Simulation summary

HSE06 predicts that Ti₆CO₃N₂ in C2/m has a computed E_gap of 0.00 eV.